Calculated properties

tetragonal Ag2CdSnTe4 (I-42m, No. 121), +2% uniaxial strain along [001] by HSE06 → onset of strong absorption (10 per μm) 1.456 eV, reflectance at 589 nm 28.30 %, refractive index at 589 nm 2.938, extinction coefficient at 589 nm 0.940, refractive index at 193 nm 1.645, extinction coefficient at 193 nm 2.027
rhombohedral GaAl4P4Bi (R3m, No. 160) by r2SCAN → formation energy -0.47 eV/atom
monoclinic PbHgSSe (Cm, No. 8) by MACE-MPA-0 (machine-learned potential) (remark: without LO-TO splitting) → highest zone-center phonon frequency 235 cm-1
tetragonal Sr2Ca2AsBiO (I4mm, No. 107), +3% biaxial strain in the (110) plane, other dimensions held by PBEsol (remark: doubtful) → extinction coefficient at 589 nm 0.924
tetragonal Ti2NiLi5 (I4/mmm, No. 139) by LDA (remark: doubtful: it includes the strain energy of another functional's geometry) → formation energy 0.27 eV/atom
Ni3Si (Pm-3m), -1% biaxial strain in the (110) plane by MS-PBEl → volume 10.3 Å³/atom
ScTi2NbO7 (Cmcm) by PBEsol → volume 10.2 Å³/atom
monoclinic AgCdGaTe3 (Cc, No. 9) by HSE06 → volume 32.4 Å³/atom
orthorhombic ordered Sn0.25Si0.75O2 (Cmmm, No. 65) by HSE06 → computed smallest direct gap 5.359 eV
tetragonal UIr2Si2 (I4/mmm, No. 139) by rVV10 → net magnetic moment 0.00 μB/atom
monoclinic W4CuAgGa2 (Pm, No. 6) by HSEsol → density of states within about 0.2 eV of the Fermi level 0.371 states/eV per atom
monoclinic molybdenum(IV) bromide (C2/m, No. 12), +0.8% uniaxial strain along [001] by r2SCAN+rVV10 → lattice constant a 12.20 Å, lattice constant b 6.928 Å, lattice constant c 8.675 Å, density 5.069 g/cm³, mean distance to the nearest neighbour 2.506 Å, shortest distance from Br to its first shell of neighbours 2.459 Å
tetragonal Pt5PbGe (P4/mmm, No. 123) by HISS → volume 16.5 Å³/atom
rhombohedral ordered Na0.5Li0.5TaO3 (R3, No. 146), R3 order with 23% unlike pairs by evGW0@r2SCAN → computed band gap 4.95 eV
tetragonal Ni3Au2Zn3 (P-4m2, No. 115), +1.5% uniaxial strain along [001] by LDA+SOC → density of states within about 0.2 eV of the Fermi level 0.438 states/eV per atom
monoclinic Cs3Au2I (C2/m, No. 12), Immm order by PET-MAD-S 1.6 (machine-learned potential) → volume 50.7 Å³/atom
C15 TaCo2 (Fd-3m, No. 227) by HSE06 → density of states within about 0.2 eV of the Fermi level 0.642 states/eV per atom, spin polarisation near the Fermi level -24.08 %, largest spin moment on one atom 2.256 μB
CuAlTe2 (Pm) by RPA@r2SCAN (remark: doubtful: it includes the strain energy of another functional's geometry) → formation energy -0.43 eV/atom
trigonal HgMg2S2Te (P3m1, No. 156) by r2SCAN → lattice constant a 4.236 Å, lattice constant c 20.76 Å, density 4.541 g/cm³, mean distance to the nearest neighbour 2.530 Å, shortest distance from Te to its first shell of neighbours 2.709 Å, longest distance from Te to its first shell of neighbours 2.844 Å
Li2AgAsSeS3 (Cm), +2.4% biaxial strain in the (100) plane, other dimensions held by HSE06 → mean distance to the nearest neighbour 2.324 Å, shortest distance from Ag to its first shell of neighbours 2.607 Å, longest distance from Ag to its first shell of neighbours 2.705 Å
monoclinic AuAg4CuSn4 (Pm, No. 6), at 2 GPa by SCAN → density of states within about 0.2 eV of the Fermi level 0.291 states/eV per atom
trigonal In5AlN3P3 (P3m1, No. 156) by PET-OMAD-S (machine-learned potential) → bulk modulus 90 GPa
tetragonal BaSrYTaO6 (I-4, No. 82) by HSE06 (remark: doubtful) → mean electron effective mass 0.78 m_e
Ti3MoZn2 (Cmmm) by PBEsol → elastic Debye temperature 350.6 K
tetragonal BaSr2Ca3 (P4/mmm, No. 123), +2% biaxial strain in the (100) plane by PBEsol → density of states within about 0.2 eV of the Fermi level 1.470 states/eV per atom, energy relative to the unstrained cell 0.574 meV/atom, mean in-plane stress, positive in tension 0.133 GPa
orthorhombic PtPdHgIn (Pmmm, No. 47) by optB86b-vdW → density of states within about 0.2 eV of the Fermi level 0.450 states/eV per atom, mean Fermi velocity 6.608 10⁵ m/s
Hf3W2Se9Te (P3m1) by r2SCAN+rVV10 → density of states within about 0.4 eV of the Fermi level 0.266 states/eV per atom
ScIr2Cd (Fm-3m) by HSE06 → formation energy -0.53 eV/atom
tetragonal ordered Fe2NiIn0.5Ga0.5 (P-4m2, No. 115), on the lattice of Fe4Ni2AlGa by r2SCAN → computed band gap 0.00 eV
monoclinic Y2Cd3Si2 (C2/m, No. 12) by PET-OMat-S (machine-learned potential) → formation energy -0.44 eV/atom
Hf2Sn3S2Se8 (P3m1), +4.5% biaxial strain in the (0001) plane by LDA → computed smallest direct gap 0.647 eV
ZnSeO4 (I41/a) by PBEsol (remark: doubtful: it relaxed to a cell whose proportions differ from the given one's by over 8%) → volume 12.7 Å³/atom